With DFT (r2SCAN), we obtain for MgHf<sub>4</sub>TiNi<sub>6</sub> (space group Imm2, no. 44) a ρ of 10.40 g cm⁻³, an avg. NN distance r<sub>NN</sub> of 2.589 Å, an a-axis lattice constant of 4.373 Å, a lattice parameter b of 6.278 Å, a unit-cell edge length c of 13.24 Å and a mean bond length at the Ti site for 8-fold coordination of 2.561 Å.

With optPBE-vdW, we obtain for the (100) CsNaSb surface (space group I4/mmm, no. 139) (film thickness 10.9 Å) (remark: doubtful: it includes the strain energy of another functional's geometry) a specific surface energy of 0.34 J m-2.

Calculations on Ba<sub>2</sub>MgBi<sub>2</sub> (space group Ibam, no. 72) with PET-MAD-S 1.6 (machine-learned potential) (remark: without LO-TO splitting) yield a highest Γ-point phonon frequency of 246 1/cm.

With DFT (r2SCAN), we obtain for the (100) BaAg<sub>2</sub>Ge<sub>2</sub> surface (space group I4/mmm, no. 139) (film thickness 9.1 Å) an avg. NN distance r<sub>NN</sub> of 2.730 Å, a film thickness (nucleus to nucleus) of 7.147 Å and a shortest nearest-neighbor distance of 2.416 Å.

Calculations on a sheet of HMnCl3 (space group P-1) (1 layer) with hybrid DFT (HSE06) (remark: not the ground state) yield a computed band-gap energy of 4.63 eV.

With HSEsol, we obtain for a sheet of InSbSe (remark: doubtful) a VBM depth below vacuum of 5.67 eV.

With r2SCAN+SOC, we obtain for Sb substituting for Ti in Ti4O5 (space group I4/m) (1 in 16) a density of states within about 0.4 eV of the Fermi energy of 0.423 states/eV per atom.

With hybrid DFT (HSE06), we obtain for a neutral silicon-on-nickel antisite defect (next to 8 Ni and 4 Si) in Ni<sub>5</sub>Ga<sub>2</sub>Si (space group I4/mmm, no. 139) (supercell size: 32 atoms) a density of states within about 0.4 eV of the Fermi energy of 0.367 states/eV per atom.

Calculations on NbRh (space group P21/m) with DFT (LDA) (remark: doubtful: it includes the strain energy of another functional's geometry) yield an E<sub>form</sub> of -0.37 eV/atom.

With hybrid DFT (HSE06), we obtain for the (110) HfPd<sub>2</sub>In surface (space group P4/mmm, no. 123) (film thickness 7.1 Å) (remark: doubtful: it includes the strain energy of another functional's geometry) a specific surface energy of 1.22 J m-2.

Calculations on an indium-on-germanium substitution in Mg<sub>3</sub>Ge<sub>2</sub> (space group P4<sub>3</sub>2<sub>1</sub>2, no. 96) (on 1 of 16 sublattice sites) with DFT-PBEsol yield a substitution energy of 0.32 eV.

Calculations on the (10-10) LiRhSe<sub>2</sub> surface (space group P-3m1, no. 164) (film thickness 13.0 Å) with MS2 (remark: doubtful: it includes the strain energy of another functional's geometry) yield a specific surface energy of 0.86 J m-2.